Simulation summary

Compound, Symmetry, Method, Density of states within about 0.4 eV of the Fermi energy [states/eV per atom]
HfNbWAl9, "Fmm2, orthorhombic", DFT (r2SCAN), 0.191